Computed values

* Ti₃NiSi₃ (space group C2/m): r2SCAN meta-GGA unscreened plasma frequency 2.25 eV, Fermi-surface rms average of v_F 2.20 ×10⁵ m/s, ρ_0 × λ 22.7 ×10⁻¹⁶ Ω m², smallest intraband plasma frequency 2.01 eV, ω_p,max 2.50 eV, ρ_0λ along the best axis 20.3 ×10⁻¹⁶ Ω m²
* ScZrPtGa (space group Amm2): r2SCAN meta-GGA unscreened plasma frequency 3.38 eV, Fermi-surface rms average of v_F 3.45 ×10⁵ m/s, ρ_0 × λ 16.1 ×10⁻¹⁶ Ω m², smallest intraband plasma frequency 2.46 eV, ω_p,max 4.68 eV, ρ_0λ along the best axis 9.38 ×10⁻¹⁶ Ω m²
* MnFe6Ge6 (space group Immm): r2SCAN meta-GGA unscreened plasma frequency 4.26 eV, Fermi-surface rms average of v_F 4.92 ×10⁵ m/s, ρ_0 × λ 14.7 ×10⁻¹⁶ Ω m², smallest intraband plasma frequency 3.43 eV, ω_p,max 5.54 eV, ρ_0λ along the best axis 9.54 ×10⁻¹⁶ Ω m²
* Pd₇Pt₂Bi₂ (space group Imm2): r2SCAN meta-GGA unscreened plasma frequency 3.44 eV, Fermi-surface rms average of v_F 3.27 ×10⁵ m/s, ρ_0 × λ 15.3 ×10⁻¹⁶ Ω m², smallest intraband plasma frequency 3.15 eV, ω_p,max 3.70 eV, ρ_0λ along the best axis 13.3 ×10⁻¹⁶ Ω m²
* CaLa2In3 (space group P-3m1): r2SCAN meta-GGA unscreened plasma frequency 3.11 eV, Fermi-surface rms average of v_F 4.32 ×10⁵ m/s, ρ_0 × λ 23.8 ×10⁻¹⁶ Ω m², smallest intraband plasma frequency 3.09 eV, ω_p,max 3.12 eV, ρ_0λ along the best axis 23.3 ×10⁻¹⁶ Ω m²
* CaAuZn₁₁ (space group C2/m): r2SCAN meta-GGA unscreened plasma frequency 5.98 eV, Fermi-surface rms average of v_F 7.87 ×10⁵ m/s, ρ_0 × λ 11.7 ×10⁻¹⁶ Ω m², smallest intraband plasma frequency 5.35 eV, ω_p,max 6.71 eV, ρ_0λ along the best axis 10.2 ×10⁻¹⁶ Ω m²
* NaSr₂WO₆ (space group P2₁/c): r2SCAN meta-GGA unscreened plasma frequency 0.21 eV, Fermi-surface rms average of v_F 0.57 ×10⁵ m/s, ρ_0 × λ 692 ×10⁻¹⁶ Ω m², smallest intraband plasma frequency 0.15 eV, ω_p,max 0.24 eV, ρ_0λ along the best axis 562 ×10⁻¹⁶ Ω m²
* Ag5SbTe6 (space group C2/m): r²SCAN+rVV10 unscreened plasma frequency 4.11 eV, Fermi-surface rms average of v_F 5.88 ×10⁵ m/s, ρ_0 × λ 18.1 ×10⁻¹⁶ Ω m², smallest intraband plasma frequency 3.89 eV, ω_p,max 4.36 eV, ρ_0λ along the best axis 16.4 ×10⁻¹⁶ Ω m²
* Co₆NiPt₅ (space group Immm): r2SCAN meta-GGA unscreened plasma frequency 5.57 eV, Fermi-surface rms average of v_F 4.93 ×10⁵ m/s, ρ_0 × λ 10.2 ×10⁻¹⁶ Ω m², smallest intraband plasma frequency 5.45 eV, ω_p,max 5.75 eV, ρ_0λ along the best axis 9.43 ×10⁻¹⁶ Ω m²
* MgPd₃Sn₂ (space group C2/m): r2SCAN meta-GGA unscreened plasma frequency 4.01 eV, Fermi-surface rms average of v_F 6.46 ×10⁵ m/s, ρ_0 × λ 20.6 ×10⁻¹⁶ Ω m², smallest intraband plasma frequency 3.25 eV, ω_p,max 4.67 eV, ρ_0λ along the best axis 15.2 ×10⁻¹⁶ Ω m²
* Ho4Sb3 (space group I-43d): r²SCAN+rVV10 unscreened plasma frequency 2.40 eV, Fermi-surface rms average of v_F 2.53 ×10⁵ m/s, ρ_0 × λ 22.9 ×10⁻¹⁶ Ω m²
* Ce2Ru2Pb (space group Cmmm): r2SCAN meta-GGA unscreened plasma frequency 2.97 eV, Fermi-surface rms average of v_F 3.25 ×10⁵ m/s, ρ_0 × λ 20.1 ×10⁻¹⁶ Ω m², smallest intraband plasma frequency 1.68 eV, ω_p,max 3.53 eV, ρ_0λ along the best axis 14.9 ×10⁻¹⁶ Ω m²